Simulation summary

When the nitrogen-boron pair (N_i–B_Al) in 2H-aluminium nitride (charge 0, spin 1/2, about Cs symmetry, nucleus: N with 1 B at 1.64 Å and 3 Al at 1.91 to 1.95 Å, 2.59 Å from the atom with the most spin, mean of 2 alike) is calculated with r2SCAN on HSE06 geometries (remark: in a test radical the isotropic part was over 25% off the all-electron value), the isotropic ¹⁴N hyperfine coupling a is 7.37 MHz and the axial ¹⁴N hyperfine coupling b (A∥ = a + 2b) is 1.52 MHz.

When the etch step (*Si)3Si(OCH3) + HCl(g) → (*Si)2SiCl(OCH3) + *SiH (HCl breaking the Si-Si back bond) on (111) surface of silicon with every outermost atom terminated by a single hydrogen atom (1.15 nm² cell) is calculated with transition-state theory on RPBE//r2SCAN+rVV10 (remark: r2SCAN+rVV10 missed its lab check on barriers), the log10 of the rate of crossing the barrier in s⁻¹ (from the gas at 1 Torr, per free site, 25 °C) is -30.0, the log10 of the rate of crossing the barrier in s⁻¹ (from the gas at 1 Torr, per free site, 250 °C) is -15.9 and the log10 of the rate of crossing the barrier in s⁻¹ (from the gas at 1 Torr, per free site, 600 °C) is -8.2.

When SiH2I adsorbed on Si-terminated tetragonal WSi2(112) precovered with 6.4 Br per nm² (1.24 nm² cell) is calculated with optB88-vdW//rev-vdW-DF2 (remark: the same calculation in rev-vdW-DF2 missed its lab check on clean surfaces; the surface itself rearranges; the layer rearranges into a higher form than its reference, and a lower one may exist; an adsorbed state may be short-lived; the layer has a lower arrangement that the search missed), the change in adsorption energy from the clean surface (positive if weaker) is 1.20 eV.

We ran harmonic transition-state theory on rev-vdW-DF2 on the reaction Ni(iPr-dad)2* → Ni(CH3CH(CH3)NCHCHNC(CH3)CH3)(iPr-dad)* + H* on Al/Ni-terminated NiAl(110) precovered with 0.6 iPr-dad per nm² (1.64 nm² cell, iPr-dad: 1,4-diisopropyl-1,4-diazabutadiene) (remark: this method missed its lab check on clean surfaces' barriers; may be too fast, as any rise to the separated fragments isn't counted) and found that its log10 of the forward rate constant in s⁻¹ (200 °C) is 5.1, its log10 of the forward rate constant in s⁻¹ (300 °C) is 6.3 and its log10 of the forward rate constant in s⁻¹ (400 °C) is 7.1.

We ran PBEsol + harmonic transition-state theory on rescaled r2SCAN geometries and vibrations on one carbon atom introduced into the amorphous Ti35Al15N50 structure (mean over cells, no tunneling) (remark: not checked against measurements; the glass itself settled at a saddle, which makes this unsure; a most stable site has a host atom moved to another place, and a lower one may have been missed; mostly host atoms move at a saddle, so the prefactor is poor; a site's energy may be too low, if the glass itself settled; an unconverged hop may be higher; the glass itself settled at a site, which makes this unsure; for H in metallic glasses such barriers are mostly above the measured ones; a learned potential made the glass; may be off by several orders of magnitude) and found that its log10 of the diffusivity in m²/s (25 °C) is -58.8, its log10 of the diffusivity in m²/s (100 °C) is -48.3 and its log10 of the diffusivity in m²/s (400 °C) is -29.8.

When polar orthorhombic (Pca21) Hf0.5Zr0.5O2 with Si on 3.12% of the cation sites and Ce on 3.12% of the cation sites (stress-free, one quasi-random Hf15Zr15SiCeO64 cell, uniform polarization reversal through the tetragonal structure) is calculated with DFT-r2SCAN (remark: not checked against measurements; the tetragonal structure is distorted), the switching barrier is 30.4 meV per formula unit, the energy of the reversed state relative to the start, with the dopants left in place is -4.7 meV per formula unit and the spontaneous polarization (half the charge switched along c) is 46.4 μC/cm².

We ran DFT-r2SCAN on chromium interstitial migration in titanium monocarbide (Fm-3m) and found that its Bader charge of Cr (in the lowest state) is 0.90 e, its magnetic moment of Cr (in the lowest state) is 0 μB, its relaxation volume (in the lowest state) is 20.4 Å³, its shortest Cr-C distance (in the lowest state) is 1.84 Å and its shortest Cr-Ti distance (in the lowest state) is 2.25 Å.

We ran optB88-vdW on rev-vdW-DF2 geometries on an ordered monolayer of the alcohol C10H5F17O (R-OH → RO* + ½ H2, R = 1H,1H,2H,2H-perfluorodecyl) on bare W(110) (3.54 molecules per nm², 1 per cell) (remark: not checked against measurements) and found that its reaction energy per molecule (from the uncoated surface and the gas, negative if favourable) is -2.71 eV.

When a free-standing (-111) slab of monoclinic (P21/c) HfO2 with 6 cation layers (bare, doped with 1 Y for Hf and 1 interstitial H per 44 Å² cell, dopants in the second cation layer) is calculated with r2SCAN+rVV10 (remark: not checked against measurements), the mean change on doping in the bond vectors of cation layer 1 (counted from the face near the dopants) is 0.05 Å, the mean change on doping in the bond vectors of cation layer 2 (counted from the face near the dopants) is 0.13 Å, the mean change on doping in the bond vectors of cation layer 3 (counted from the face near the dopants) is 0.08 Å, the mean change on doping in the bond vectors of cation layer 4 (counted from the face near the dopants) is 0.03 Å, the mean change on doping in the bond vectors of cation layer 5 (counted from the face near the dopants) is 0.01 Å and the mean change on doping in the bond vectors of cation layer 6 (counted from the face near the dopants) is 0.00 Å.

When the pre-reaction complex of the gas-phase ligand exchange NbH3Cl2 + BH3 → NbH4Cl + BH2Cl (singlet) is calculated with ωB97M-V//ωB97X-D3(BJ) (remark: not checked against measurements), the enthalpy at 298 K relative to the separated reactants is -163.7 kJ/mol.

When gaseous MnCp(CO)2(CNMe) (name: dicarbonyl(cyclopentadienyl)(methyl isocyanide)manganese) is calculated with G0W0@ωB97X-D3(BJ)//ωB97X-D3(BJ) (remark: not checked against measurements), the binding energy of occupied level 1 (counted from the highest, with levels of like energy grouped) is 6.9 eV, the binding energy of occupied level 2 (counted from the highest, with levels of like energy grouped) is 7.1 eV, the binding energy of occupied level 3 (counted from the highest, with levels of like energy grouped) is 7.4 eV, the binding energy of occupied level 4 (counted from the highest, with levels of like energy grouped) is 9.2 eV, the binding energy of occupied level 5 (counted from the highest, with levels of like energy grouped) is 12.4 eV and the binding energy of occupied level 6 (counted from the highest, with levels of like energy grouped) is 12.6 eV.

We ran DFT-r2SCAN on interstitially incorporated Mg in amorphous Ti47N33O20 (relaxed from the largest voids, mean over sites) (remark: a learned potential made the glass) and found that its Bader charge of Mg (at rest) is 1.72 e, its Bader volume of Mg (at rest) is 4.8 Å³, its magnetic moment of Mg (at rest) is 0 μB and its distance from Mg to its nearest atom (at rest) is 1.99 Å.